DFT results

With r2SCAN+D3(BJ), we obtain for NbMo3S6Se2 (Pm) (remark: doubtful) a mean density of states in a window of roughly ±0.4 eV centred on EF of 0.244 states/eV per atom.
With DFT (PBE), we obtain for Mn2PBr (Cm, No. 8) a mean density of states in a window of roughly ±0.4 eV centred on EF of 0.397 states/eV per atom and a max. atomic spin moment ms of 3.637 μB.
Calculations on NbW3O8 (Cm) (on the lattice of NbV3O8) with DFT (PBE) (remark: doubtful: a control may not isolate what it is meant to, or may not be quite as described) yield a mean density of states in a window of roughly ±0.4 eV centred on EF of 0.396 states/eV per atom.
With DFT (LDA), we obtain for cobalt silicide (Co2Si) (Pnma, No. 62) a mean density of states in a window of roughly ±0.4 eV centred on EF of 1.009 states/eV per atom, a spin polarisation near the Fermi level of -1.93 % and a max. atomic spin moment ms of 0.102 μB.
With DFT (PBE), we obtain for HfTaSi8C10 (Cm, No. 8) a mean density of states in a window of roughly ±0.4 eV centred on EF of 0.153 states/eV per atom.
With DFT (r2SCAN), we obtain for TiHfCN (Cm) (-0.75% uniaxial strain along [010]) a mean density of states in a window of roughly ±0.4 eV centred on EF of 0.265 states/eV per atom.
Calculations on HgAgBrI (P3m1, No. 156) (on the lattice of AuAgBrI) with PBE+D3(BJ) (remark: doubtful) yield a mean density of states in a window of roughly ±0.4 eV centred on EF of 0.493 states/eV per atom.
With optB86b-vdW, we obtain for Al2Pt (I4/mcm) (on the lattice of Al2Cu) a mean density of states in a window of roughly ±0.4 eV centred on EF of 0.324 states/eV per atom.
Calculations on TiNb3O8 (Immm) (at 8 GPa) with DFT (r2SCAN) yield a mean density of states in a window of roughly ±0.4 eV centred on EF of 0.332 states/eV per atom.
With DFT (LDA), we obtain for tungsten carbide (W3C) (Pnma, No. 62) (-2.4% biaxial strain in the (010) plane, other dimensions held) a mean density of states in a window of roughly ±0.4 eV centred on EF of 0.416 states/eV per atom, a strain energy per atom of 42.30 meV/atom and an average in-plane stress (tensile positive) of -23.69 GPa.
With DFT (r2SCAN), we obtain for MnSn2 (Fddd) (remark: not the ground state) a mean density of states in a window of roughly ±0.4 eV centred on EF of 0.591 states/eV per atom, a spin polarisation near the Fermi level of -30.94 % and a max. atomic spin moment ms of 3.674 μB. As measured, MnSn2 (CuAl2 (C16) type, I4/mcm) has an ordered moment of 2.36 μB (for Mn, 77 K, neutron diffraction).
With DFT (PBEsol), we obtain for Ta2WMoAl12 (Pmmm) (+1.5% shear strain between [001] and [010]) (remark: doubtful) a mean density of states in a window of roughly ±0.4 eV centred on EF of 0.373 states/eV per atom.
With DFT (PBEsol), we obtain for tin germanide (Sn5Ge11) (Pmm2, No. 25) a mean density of states in a window of roughly ±0.4 eV centred on EF of 0.073 states/eV per atom.
Calculations on hafnium zirconium niobium oxide (HfZr2NbO8) (P-4m2, No. 115) (-1% biaxial strain in the (110) plane) with DFT (PBEsol) (remark: doubtful) yield a mean density of states in a window of roughly ±0.4 eV centred on EF of 0.251 states/eV per atom.
Calculations on Rh5CoAl6 intermetallic (Cmmm, No. 65) with DFT (PBE) (remark: doubtful) yield a mean density of states in a window of roughly ±0.4 eV centred on EF of 0.329 states/eV per atom.
With DFT (PBE), we obtain for MnS2 (Fd-3m) (no spin) a mean density of states in a window of roughly ±0.4 eV centred on EF of 1.378 states/eV per atom.
Calculations on zirconium tantalum niobium nitride (ZrTaNbN3) (C2, No. 5) with DFT (LDA) yield a mean density of states in a window of roughly ±0.4 eV centred on EF of 0.386 states/eV per atom.
Calculations on potassium bismuth niobium oxide (K3BiNb2O9) (P4mm, No. 99) with DFT (LDA) (remark: doubtful) yield a mean density of states in a window of roughly ±0.4 eV centred on EF of 0.163 states/eV per atom.
Calculations on Sc2TeSe (P3m1, No. 156) with r2SCAN+D3(BJ) (remark: doubtful: the average over energy may be far from the value at the Fermi level itself, and can even change the other way) yield a mean density of states in a window of roughly ±0.4 eV centred on EF of 0.550 states/eV per atom.
With DFT (PBEsol), we obtain for Fe3CoNi8 intermetallic (Pmmm, No. 47) a mean density of states in a window of roughly ±0.4 eV centred on EF of 0.822 states/eV per atom, a spin polarisation near the Fermi level of -52.79 % and a max. atomic spin moment ms of 2.805 μB.
Calculations on WMo2ReSe8 (Pmm2) (-1% biaxial strain in the (010) plane) with PBE+D3(BJ) yield a mean density of states in a window of roughly ±0.4 eV centred on EF of 0.218 states/eV per atom, a strain energy per atom of 2.666 meV/atom and an average in-plane stress (tensile positive) of -2.033 GPa.
With DFT (PBE), we obtain for niobium tungsten molybdenum silicide (NbW2MoSi8) (P2/m, No. 10) (+1% biaxial strain in the (010) plane) a mean density of states in a window of roughly ±0.4 eV centred on EF of 0.210 states/eV per atom.
With DFT (LDA), we obtain for Nb4CN3 (Cm, No. 8) a mean density of states in a window of roughly ±0.4 eV centred on EF of 0.340 states/eV per atom and a relative energy vs. Cmm2 ordering of -1.009 meV/atom.
Calculations on HfCo6Ge6 (P6/mmm) (+2.4% biaxial strain in the (0001) plane) with DFT (r2SCAN) yield a mean density of states in a window of roughly ±0.4 eV centred on EF of 0.586 states/eV per atom.
With rev-vdW-DF2, we obtain for La2Mg17 (R-3m) a mean density of states in a window of roughly ±0.4 eV centred on EF of 0.413 states/eV per atom.
With DFT (PBE), we obtain for IrCu3Al8 intermetallic (C222, No. 21) (+1% biaxial strain in the (001) plane) a mean density of states in a window of roughly ±0.4 eV centred on EF of 0.396 states/eV per atom and an average in-plane stress (tensile positive) of 1.725 GPa.
With DFT (PBE), we obtain for Ta3Nb4Ru7 (P4mm) (+0.75% biaxial strain in the (001) plane) a mean density of states in a window of roughly ±0.4 eV centred on EF of 0.939 states/eV per atom and an average in-plane stress (tensile positive) of 1.838 GPa.
Calculations on magnesium aluminum antimonide (Mg14AlSb) (P-6m2, No. 187) (-3.6% biaxial strain in the (10-10) plane, other dimensions held) with DFT (r2SCAN) (remark: doubtful) yield a mean density of states in a window of roughly ±0.4 eV centred on EF of 0.342 states/eV per atom.
Calculations on WRu11 intermetallic (R32, No. 155) with PBEsol+SOC yield a mean density of states in a window of roughly ±0.4 eV centred on EF of 0.894 states/eV per atom.
With DFT (r2SCAN), we obtain for hafnium titanium aluminum carbide (Hf3TiAl2C2) (P-3m1, No. 164) (+1.5% biaxial strain in the (0001) plane) a mean density of states in a window of roughly ±0.4 eV centred on EF of 0.305 states/eV per atom and an average in-plane stress (tensile positive) of 4.934 GPa.
With DFT (LDA), we obtain for InB7N8 (Pmm2, No. 25) a mean density of states in a window of roughly ±0.4 eV centred on EF of 0.043 states/eV per atom.
Calculations on AlB2As3 (Cmc21, No. 36) (at 16 GPa) with RPBE yield a mean density of states in a window of roughly ±0.4 eV centred on EF of 0.051 states/eV per atom.